Calculated properties

r²SCAN gives the (101) surface of In3GaP4 in I-42m a γ_surf of 0.98 J m-2. r2SCAN+rVV10 predicts that an YCu2Sb2(103) slab in P4/nmm, #129 has a γ_surf of 0.50 J m-2.